{"compound": "Sc₆FeS₂ (scandium iron sulfide)", "space_group": "#189", "method": "DFT (r2SCAN)", "density of states at the Fermi level [per eV per atom]": 0.84}
{"compound": "Cu3Fe4(PO4)6", "space_group": "P-1", "method": "r2SCAN+U", "electron occupation of the 2p subshell per oxygen atom": 5.1, "occupied O 2p band center relative to the valence band maximum [eV]": -3.20}
{"compound": "Ba₄InTaO₈ (barium indium tantalum oxide)", "space_group": "#65", "method": "r2SCAN shifted to the HSE06 gap", "photon energy at which the direct absorption coefficient reaches 1 μm⁻¹ [eV]": 5.30, "computed onset–gap separation (E_onset − E_gap) [eV]": 0.43, "photon energy at which the direct absorption coefficient reaches 10 μm⁻¹ [eV]": 5.85, "coefficient of direct absorption for 589 nm light [per μm]": 0.00, "ideal solar cell efficiency η (thickness L = 0.5 μm, direct absorption) [%]": 0.0}
{"compound": "C14H26CoO20S2", "space_group": "P-1", "method": "hybrid DFT (HSE06)", "computed bandgap energy [eV]": 3.59}
{"compound": "CoFeCl₄ (cobalt iron chloride)", "space_group": "#112", "method": "r2SCAN+U+rVV10", "valence band effective density of states Nv at 300 K [cm^-3]": 3.3e+20, "spacing between the uppermost valence band and the next one of like spin [eV]": 0.00, "absolute energy difference between the majority- and minority-spin VBMs [eV]": 0.66}
{"compound": "Sr₃Y₃ScS₈ (strontium yttrium scandium sulfide)", "space_group": "#166", "method": "DFT (r2SCAN)", "imaginary dielectric function ε2 (interband only) at 3 eV": 0.34, "imaginary dielectric function ε2 (interband only) at 5 eV": 4.6}
{"compound": "CuMg₂TeO₆", "space_group": "#1", "method": "DFT (r2SCAN)", "electron DOS mass mde [m_e]": 13, "effective density of states at the conduction band edge at 300 K [cm^-3]": 1.2e+21, "energy separation to the next conduction band of the same spin [eV]": 1.45, "hole mass [m_e]": 13, "hole density-of-states effective mass [m_e]": 9.8, "valence band effective density of states Nv at 300 K [cm^-3]": 7.7e+20}
{"compound": "intermetallic La₃RhAu", "space_group": "#63", "method": "DFT (r2SCAN)", "electron occupation of the 5d subshell per gold atom": 9.5, "gold 5d band centre (filled states only, Fermi level at zero) [eV]": -4.95}
{"compound": "intermetallic Mn₂Ni₃Al", "space_group": "#164", "method": "DFT (r2SCAN)", "unscreened plasma frequency [eV]": 5.27, "root mean square (RMS) electron velocity on the Fermi surface [×10⁵ m/s]": 4.10, "resistivity–mean free path product (ρλ) [×10⁻¹⁶ Ω m²]": 10.5, "smallest intraband plasma frequency [eV]": 4.11, "largest intraband plasma frequency [eV]": 5.77, "figure of merit ρλ along the optimal transport axis [×10⁻¹⁶ Ω m²]": 9.40}
{"compound": "Hf₄AgAuN₂ (hafnium silver gold nitride)", "space_group": "#38", "method": "DFT (r2SCAN)", "formation energy per atom [eV atom⁻¹]": -1.14}
{"compound": "Ba₄Se₂IBr", "space_group": "#10", "method": "r2SCAN+rVV10", "average Bader volume of Ba [Å^3]": 30.2, "average Bader volume of Se [Å^3]": 42.1, "average Bader volume of I [Å^3]": 50.0, "average Bader volume of Br [Å^3]": 41.9}
{"compound": "Y4IrAl", "space_group": "F-43m", "method": "DFT (r2SCAN)", "PDOS(EF) of yttrium 4d orbitals per eV per atom of Y": 0.69, "PDOS(EF) of iridium 5d orbitals per eV per atom of Ir": 0.17, "PDOS(EF) of aluminum 3p orbitals per eV per atom of Al": 0.32}